Computed values

We ran HSE06 on a Ti-on-In substitution in Nb3In in Pm-3n (1 out of 8) and found that its density of states within about 0.4 eV of the Fermi level is 0.925 states/eV per atom.